Simulation summary

[r²SCAN] Ta2ReMn (Pmma): compression modulus = 273 GPa
[r²SCAN] Sr3Fe2GaO9 (P-3m1), vanadium incorporated on the Fe sublattice, 1/6 substitution: energy of substitution = -4.81 eV
[r2SCAN+D3(BJ)] K2CuP (Cmcm), neutral missing Cu atom (v_Cu), 32-site supercell: M_tot per cell = 1 Bohr magnetons, maximum atom-resolved spin moment = 0.170 Bohr magnetons
[DFT-LDA] La4GeP2 (Cmcm): calculated E_gap = 0.00 eV
[GGA-PBEsol] Nb5TiC6(010) surface (C2/m), t_film = 4.7 Å: surface energy σ = 3.68 J/m^2
[r²SCAN] IrCuAl2 (Cmme), Ge incorporated on the Al sublattice (Ge_Al) (14-fold site), 1/24 substitution: density of states within about 0.4 eV of the Fermi energy = 0.146 states/eV per atom
[r²SCAN] Mg3Pt12Ag (P4/mmm), neutral Mg-on-Pt antisite (Mg_Pt) (site 3 of 5), 32-site supercell: density of states within about 0.4 eV of the Fermi energy = 0.699 states/eV per atom
[GAM] Ti2CoCu (P4mm), neutral missing Co atom (v_Co) (site 1 of 3), 48-site supercell: density of states within about 0.4 eV of the Fermi energy = 0.951 states/eV per atom, degree of spin polarisation around EF = -11.66 %, M_tot per cell = 7.62 Bohr magnetons, maximum atom-resolved spin moment = 1.009 Bohr magnetons